| formula | symmetry | functional | result |
|---|---|---|---|
| Nb₂O₂(SO₄)₃ | Pna2₁ | r2SCAN meta-GGA | conduction-band density-of-states effective mass 15 m₀; effective density of states at the conduction band edge at room temperature 1.4e+21 cm⁻³; energy separation to the next conduction band 0.00 eV; hole effective mass 32 m₀; density-of-states mass m_d* for holes 17 m₀; hole effective density of states (Nv) at room temperature 1.8e+21 cm⁻³ |
| LaRhAl | Pbcm | r2SCAN meta-GGA | PDOS(E_F) of lanthanum 5d orbitals per eV per atom of La 0.60; PDOS(E_F) of lanthanum 4f orbitals per eV per atom of La 0.061; PDOS(E_F) of rhodium 4d orbitals per eV per atom of Rh 0.26; PDOS(E_F) of aluminum 3p orbitals per eV per atom of Al 0.31 |
| ScNi4Ga2 | Fmmm | r2SCAN meta-GGA | Fermi-level density of states 0.76 per eV per atom |
| BaY₂GeN₄ | Cmcm | r2SCAN meta-GGA | E_form -1.26 eV/atom |
| Cu12Zn5Ga2 | C2/m | r2SCAN meta-GGA | E_form -0.05 eV/atom |
| Ta2WMo8 | C2/m | r2SCAN meta-GGA | color coordinate L* 81; color coordinate a* 1; color parameter b* 0.00; chroma C* 1 |
| Ca₄Mg₃FeSi₈O₂₄ | P1 | r2SCAN+U | E_form -3.19 eV/atom |
| Ba₃PdPt | C2/m | r2SCAN meta-GGA | DOS at the Fermi level (SOC included) 0.50 per eV per atom |